| Crystal | Symmetry | Method | Result |
|---|---|---|---|
| LiMnGa₂O₅ | C2/m | r²SCAN+U | net magnetic moment μ 0.0 μB per atom |
| BaNi₄S₄ | Cmmm | r2SCAN meta-GGA | average volume per atom 20 Å^3/atom |